DFT results

AlBN2 (P3m1), +1.5% biaxial strain in the (0001) plane by GGA-PBEsol → direction-averaged hole mass mh (harmonic mean) 0.946 m0, E_strain 6.619 meV per atom, mean in-plane stress σ∥ (positive = tensile) 8.427 GPa